DFT results

tetragonal YRh2Si2 (I4/mmm), (100) slab, thickness t = 6.0 Å by DFT (LDA) (remark: doubtful: it includes the strain energy of another functional's geometry) → surface energy γ 2.37 J m⁻²